| formula | space group | system | method | largest spin moment on one atom [μB] |
|---|---|---|---|---|
| TiCo2Se3 | P21/m | atomically thin sheet, 2 layers | HSE06 | 2.130 |
| ordered In0.25Ga0.75Se0.875S0.125 | P3m1 | substitutional arsenic on the selenium site (site 3 of 7), 1 in 21 | HLE16 | 0.272 |